GaV2, (110)-oriented film, ca. 11 Å thick, outermost gallium exchanged for tin by DFT (LDA) (remark: doubtful) => workfunction 4.82 eV
trigonal Ba2H6Mg (#164) by DFT (LDA) => median ħω of optical transitions 5.438 eV
trigonal Al4Ga2N3P3 (#156), Sn replacing P (SnP) (next to 4 Ga), on 1 of 12 sublattice sites by PET-MAD-S 1.6 (machine-learned potential) => substitution energy 2.68 eV
monoclinic CdMgTe5Zn3 (#8), (010) facet, 6.6 Å thick by hybrid DFT (HSE06) => specific surface energy 0.29 J m-2
Sr2LaRh (R3m) by PET-OMAD-S (machine-learned potential) => elastic stiffness coefficient c44 4.58 GPa, isotropic Poisson ratio (VRH) 0.273, vL (polycrystal) 2.408 km/s, transverse elastic wave velocity in the polycrystal 1.345 km/s, θD from the mean sound velocity 131.4 K
WMoS2Te2 (Pm), sheet, 2 layers by rev-vdW-DF2 (remark: doubtful) => workfunction 5.99 eV
tetragonal Ge2MgRu2 (#139), (100) facet, 4.2 Å thick by r2SCAN+SOC => calculated band gap 0.00 eV
rhombohedral Ag2Cu7 (#148) by DFT (PBEsol) => E_form 0.09 eV per atom
hexagonal Au6CaZn6 (#191), neutral Zn-on-Au antisite defect (ZnAu) (15-fold site), 39-atom simulation cell, with respect to the elemental phases by hybrid DFT (HSE06) (remark: doubtful: it includes the strain energy of another functional's geometry) => formation energy 0.05 eV
tetragonal MgO2Zn (#115), (100) facet, 4.9 Å thick by r2SCAN+D3(BJ)-ATM => calculated band gap 2.50 eV [lab value: Mg0.5Zn0.5O (alloy): band gap 4.5 eV (film, metastable solid solution)]
tetragonal Br2Cl4Cs2V (#139), Ba replacing Cs (Ba_Cs), on 1 of 8 sublattice sites by optB86b-vdW => DOS near EF (about ±0.4 eV) 0.449 states/eV per atom, spin polarisation near the Fermi level 99.75 %, net magnetic moment of the simulation cell (spin only) 5 μ_B, largest atomic spin magnetic moment 1.248 μ_B
orthorhombic Ba2Se4Si (#40), neutral Si monovacancy (VSi), 28-atom supercell by DFT (LDA) => calculated maximum bandgap in the neighbourhood of the Fermi energy 1.506 eV, calculated HOMO-LUMO gap 1.506 eV